With DFT-r2SCAN, we obtain for Zn2Ni3Si (P4/mmm, No. 123) a bulk elastic modulus of 176 GPa. With DFT-r2SCAN, we obtain for AlBeZn3AsS4 (C2, No. 5) a bulk elastic modulus of 78 GPa. With r2SCAN+D4, we obtain for CdF2·2H2O (I-4m2, No. 119) a bulk elastic modulus of 60 GPa. Calculations on HfScO3F (P21/c, No. 14) with DFT-r2SCAN yield a bulk elastic modulus of 176 GPa. With DFT-r2SCAN, we obtain for Pd6Co3Fe2V (P4/mmm, No. 123) a bulk elastic modulus of 185 GPa. With DFT-r2SCAN, we obtain for Sn3Gd (Pm-3m, No. 221) a bulk elastic modulus of 62 GPa. With DFT-r2SCAN, we obtain for Y7GdSi8O28 (P1, No. 1) a bulk elastic modulus of 119 GPa. With r2SCAN+rVV10, we obtain for AgSbS2 (Pnma) a bulk elastic modulus of 30 GPa. With r2SCAN+rVV10, we obtain for SrGeB2O6 (R-3, No. 148) a bulk elastic modulus of 137 GPa. With DFT-r2SCAN, we obtain for CsAuSn15Te15 (P1) a bulk elastic modulus of 20 GPa. With DFT-r2SCAN, we obtain for RhAl3O6 (R3, No. 146) a bulk elastic modulus of 251 GPa. With r2SCAN+rVV10, we obtain for SnInSbTe (R3m, No. 160) a bulk elastic modulus of 53 GPa.